Simulation summary

compound  case  functional  remark  bulk-to-segregation-site energy difference for the solute, substitutional in bulk WSi$_2$ as reference (negative = exothermic segregation) [eV]
Cl replacing W at the (114)[1$\bar{1}$0] STGB in C11b WSi$_2$  solute replacing W at the GB plane, 0.82 nm² of boundary per solute atom  r²SCAN  not checked against measurements; the solute relaxes over 1 Å off that site  -2.35